Computed values

MoTe2F (space group R-3m) by PBEsol (remark: doubtful: the cell's symmetry or starting geometry may have kept it from a lower structure) -> DOS near E_F (about ±0.4 eV) 0.543 states/eV per atom
PuRh3B2 (space group #191) by PBEsol+SOC -> DOS near E_F (about ±0.4 eV) 0.891 states/eV per atom, maximum local spin moment 4.738 Bohr magnetons, maximum absolute m_orb over all atomic sites 3.056 Bohr magnetons
Co4Ni4N (space group #25), SL with (m, n) = (2, 2) by r²SCAN -> DOS near E_F (about ±0.4 eV) 0.968 states/eV per atom, spin polarization around the Fermi energy -67.64 %, maximum local spin moment 2.046 Bohr magnetons
NiPtAl4 (space group #123), SL with (m, n) = (1, 1) by SCAN+rVV10 -> DOS near E_F (about ±0.4 eV) 0.398 states/eV per atom